DFT results

clean W(110), reaction [C6H5N]H* + Mo(NtBu)2(NMe2)2 → [C6H5N]Mo(NtBu)2(NMe2)* + HNMe2 (Mo(NtBu)2(NMe2)2 = bis(tert-butylimido)bis(dimethylamido)molybdenum) at a full inhibitor layer of aniline (bound by aniline → C6H6N* + ½ H2; 2.7 per nm²), 1.48 nm² cell / r2SCAN+rVV10 (remark: not checked against measurements; from a constrained structure, not a true saddle) / energy of the transition state with respect to the separated reactants: 0.25 eV / surface reaction barrier starting from the adsorbed state: 1.33 eV
bare Ru(0001), reaction NiCp2 → C10H9Ni* + H* (by C-H scission; NiCp2 = bis(cyclopentadienyl)nickel) at a full inhibitor layer of aniline (bound by aniline → C6H6N* + ½ H2; 1.9 per nm²), less one molecule per cell,, 1.57 nm² cell, gas at 10 Pa / transition-state theory on rev-vdW-DF2//r2SCAN+rVV10 (remark: not checked against measurements; a higher saddle may lie on the way; assumes that the H is carried off; with estimated vibrations) / log10 of the net rate per site in s⁻¹ at 150 °C, for this reaction in the absence of competing ones: 4.3 / log10 of the net rate per site in s⁻¹ at 250 °C, for this reaction in the absence of competing ones: 4.2 / log10 of the net rate per site in s⁻¹ at 350 °C, for this reaction in the absence of competing ones: 4.2
bare Cu(100), bis(ethylcyclopentadienyl)ruthenium adsorbed on a full inhibitor layer of butanethiol (bound by BuSH → C4H9S* + ½ H2; 5.9 per nm²), 1.01 nm² cell / optB88-vdW//r2SCAN+rVV10 (remark: not checked against measurements; crowded by its periodic images) / adsorption energy of the intact molecule, negative when bound: -0.95 eV
bare TiN(100), inhibitor layer of 1,3-diisopropylimidazol-2-ylidene (bound by IiPr → C9H15N2* + ½ H2), 1.78 nm² cell / r2SCAN+rVV10 (remark: this method missed its lab check on layers' densities and losses; its electronic state is in doubt) / saturation coverage θ_sat (filled until no sites remain or further molecules gain over 0.5 eV less than the first): 1.7 molecules per nm²
clean Pt(111), reaction [C2H3O2]* + Hf(NMe2)4 → NMe2* + [C2H3O2]Hf(NMe2)3* (Hf(NMe2)4 = tetrakis(dimethylamido)hafnium) at a full inhibitor layer of acetic acid (bound by AcOH → C2H3O2* + ½ H2; 7.2 per nm²), less one molecule per cell,, 1.67 nm² cell / r2SCAN+rVV10 (remark: not checked against measurements; from a constrained structure, not a true saddle) / energy of the transition state with respect to the separated reactants: 2.05 eV / surface reaction barrier starting from the adsorbed state: 3.27 eV
dried amorphous SiO2, with strained, exposed Si and 1.4 free OH per nm², reaction [C2H6N]* + Ru(EtCp)2 → EtCp* + [C2H6N]Ru(EtCp) (Ru(EtCp)2 = bis(ethylcyclopentadienyl)ruthenium) at a full inhibitor layer of (dimethylamino)trimethylsilane (bound by SiMe3(NMe2) → SiC3H9* + C2H6N*; 0.7 per nm²), 1.45 nm² cell / ωB97M-V//r2SCAN+rVV10 (remark: not checked against measurements; a higher saddle may lie on the way; from a constrained structure, not a true saddle; one patch of a glass that a learned potential made; the slab has a lower form) / energy of the transition state with respect to the separated reactants: 3.52 eV / surface reaction barrier starting from the adsorbed state: 4.66 eV
H-covered Co(0001) (1 ML, fcc sites), reaction MoO2Cl2 → MoOCl2* + O*, 0.84 nm² cell / optB88-vdW//r2SCAN+rVV10 (remark: r2SCAN+rVV10 missed its lab check on barriers; from a constrained structure, not a true saddle) / surface reaction barrier starting from the adsorbed state: 2.69 eV / energy of the transition state with respect to the separated reactants: 2.18 eV
non-crystalline HfO₂ with 6.7 surface OH groups per square nanometer, reaction [C6H6N]* + LaCp3 → C5H5* + [C6H6N]La(C5H5)2 (LaCp3 = tris(cyclopentadienyl)lanthanum) at a full inhibitor layer of aniline (bound by aniline + OH* → C6H6N* + H2O; 4.2 per nm²), 1.19 nm² cell / r2SCAN+rVV10 (remark: not checked against measurements; from a constrained structure, not a true saddle; one patch of a glass that a learned potential made; the constraint may raise the top) / energy of the transition state with respect to the separated reactants: 1.37 eV / surface reaction barrier starting from the adsorbed state: 2.32 eV
Si(100)-2×1 fully covered by H–Si–Si–NH₂ dimers with the same orientation along the row, reaction Si-H* + MoOCl4 → Si-Cl* + MoHOCl3, 1.18 nm² cell / r2SCAN+rVV10 (remark: this method missed its lab check on barriers) / energy of the transition state with respect to the separated reactants: -0.56 eV
non-crystalline Al₂O₃ with 7.2 surface OH groups per square nanometer, full inhibitor layer of trimethoxy(phenyl)silane (bound by SiPh(OMe)3 + H* → SiC8H11O2* + CH4O), 1.11 nm² cell, 1.8 molecules per nm² / HSE06-D3(BJ)//r2SCAN+rVV10 (remark: r2SCAN+rVV10 missed its lab check on layers' densities and losses; one patch of a glass that a learned potential made; sensitive to the site; the full layer is bonded otherwise than a lone molecule; the slab has a lower form) / average reaction energy per molecule: -1.28 eV
amorphous MoO₃ with an OH density of 4.1 nm⁻², as a model of native Mo oxide, bis(ethylcyclopentadienyl)ruthenium adsorbed on a full inhibitor layer of butanethiol (bound by BuSH + OH* → C4H9S* + H2O; 4.1 per nm²), less one molecule per cell,, 1.46 nm² cell / transition-state theory on HSE06-D3(BJ)//r2SCAN+rVV10 (remark: not checked against measurements; one patch of a glass that a learned potential made; with estimated vibrations) / Arrhenius parameter E_a of molecular desorption at 250 °C: 0.72 eV / log10 of the molecular desorption rate constant in s⁻¹ at 150 °C: 9.6 / log10 of the molecular desorption rate constant in s⁻¹ at 250 °C: 11.3 / log10 of the molecular desorption rate constant in s⁻¹ at 350 °C: 12.4
amorphous Si3N4 with 4.3 NH2 and 4.3 NH per nm², reaction [C2H4S2]H* + Ru(EtCp)2 → [C2H4S2]Ru(EtCp)* + EtCpH (Ru(EtCp)2 = bis(ethylcyclopentadienyl)ruthenium) at a full inhibitor layer of 1,2-ethanedithiol (bound by ethanedithiol + NH2* → C2H5S2* + NH3; 3.4 per nm²), 1.16 nm² cell / r2SCAN+rVV10 (remark: one patch of a glass that a learned potential made; the reference layer relaxed to a lower form; the slab has a lower form) / Bader charge of the reacting S atom at the transition state: -0.30 e / Bader charge of the reacting H atom at the transition state: 0.20 e / Bader charge of the reacting Ru atom at the transition state: 0.67 e / Bader charge of the reacting C atom at the transition state: -0.14 e